Computed values

[DFT (r2SCAN)] Y2RhPt3Ga4 (P-4m2, tetragonal): ⟨q_Bader⟩(Y) = 1.86 e, ⟨q_Bader⟩(Rh) = -0.72 e, ⟨q_Bader⟩(Pt) = -1.54 e, ⟨q_Bader⟩(Ga) = 0.41 e
[r2SCAN+U] Li2VCl4 (Cmmm, orthorhombic): effective mass of electrons = 2.80 mₑ
[hybrid DFT (HSE06)] Na3Ce2YS6 (C2/m): computed lowest direct bandgap = 2.92 eV
[r2SCAN+U+rVV10] CsKCo2Br8 (P-1): formation enthalpy = -0.9 eV atom⁻¹